First-principles data

optB88-vdW//r2SCAN+rVV10 predicts that the reaction [C3H2N2]H* + HfCl4 → [C3H2N2]HfCl3* + HCl at a full inhibitor layer of imidazole (bound by imidazole → C3H3N2* + ½ H2; 6.1 per nm²) on bare W(110) (1.48 nm² cell) (remark: not checked against measurements) has a transition-state energy referenced to the reactants at infinite separation of 1.17 eV, a reaction barrier from the adsorbed state of 2.30 eV, a reaction energy with the products still adsorbed, referenced to the separated reactants of 0.95 eV and a ΔEr for non-interacting reactants going to non-interacting products of 1.26 eV. transition-state theory on HSE06-D3(BJ)//r2SCAN+rVV10 gives the reaction Ru(chd)(CO)2* + H2 → Ru(chd)(CO)2(H2) (which leaves the surface) on amorphous HfO2 with 6.7 OH per nm², carrying the product of Ru(chd)(CO)3 → Ru(chd)(CO)2* + CO (1.19 nm² cell, gas at 10 Pa) (remark: not checked against measurements; one patch of a glass that a learned potential made) an activation energy of the reaction from the adsorbed state, from the local Arrhenius slope at 250 °C of 0.51 eV, a lg(k/s⁻¹) for the reaction starting from the adsorbed state, 250 °C of 7.3, a log10 of the reverse rate constant in s⁻¹ at 250 °C of 8.2, an Ea for desorption of the gaseous product (Arrhenius, 250 °C) of 1.00 eV, a log10 of the rate coefficient for desorption of the gaseous product in s⁻¹ at 250 °C of 8.1 and a log10 of the reaction probability per impingement at T = 250 °C of -5.8. transition-state theory on rev-vdW-DF2//r2SCAN+rVV10 gives the reaction [C2H5O]* + Ru(EtCp)(dmpd) → dmpd* + [C2H5O]Ru(EtCp) (Ru(EtCp)(dmpd) = (2,4-dimethylpentadienyl)(ethylcyclopentadienyl)ruthenium) at a full inhibitor layer of ethanol (bound by EtOH → C2H5O* + ½ H2; 5.7 per nm²) on clean Ru(0001) surface (cell footprint 1.57 nm², gas pressure set to 10 Pa) (remark: not checked against measurements; a higher saddle may lie on the way; an inhibitor lifts off the surface, over an unknown barrier; from a constrained structure, not a true saddle; with estimated vibrations) a lg(k/s⁻¹) for the reaction starting from the adsorbed state, 250 °C of -13.1. optB88-vdW//r2SCAN+rVV10 predicts that MoCl5 adsorbed on a full inhibitor layer of (dimethylamino)dimethyl(3,3,3-trifluoropropyl)silane (bound by SiMe2(C2H4CF3)(NMe2) + H* → SiC5H10F3* + C2H7N; 2.1 per nm²) on amorphous SiO2 with 4.1 OH per nm² (1.45 nm² cell) (remark: not checked against measurements; one patch of a glass that a learned potential made; the slab has a lower form) has an E_ads of the molecule (negative = bound) of -0.81 eV. r2SCAN+rVV10 predicts that the reaction [C4H7O2]* + MoO2Cl2 → Cl* + [C4H7O2]MoO2Cl* at a full inhibitor layer of butanoic acid (bound by nPrCOOH → C4H7O2* + ½ H2; 5.6 per nm²) on bare TiN(100) slab (simulation cell cross-section 1.78 nm²) (remark: not checked against measurements; in the adsorbed product the ligand only bridges to the surface) has a reaction energy with the products still adsorbed, referenced to the separated reactants of 0.32 eV. transition-state theory on r2SCAN+rVV10 gives the reaction C4H9S* → C4H9* + S* at a full inhibitor layer of butanethiol (bound by BuSH → C4H9S* + ½ H2; 5.6 per nm²) on clean Cu(110) surface (simulation cell cross-section 1.08 nm²) (remark: this method missed its lab check on layers' densities and losses; other bonds change too; with estimated vibrations) an Arrhenius Ea,fwd at 250 °C of 0.95 eV, a logarithmic forward prefactor log10(νf/s⁻¹) at 250 °C of 13.5, a log10(kf/s⁻¹) at 250 °C of 4.4 and a lg(rf / s⁻¹) per site, reverse reaction excluded, T = 250 °C of 4.4.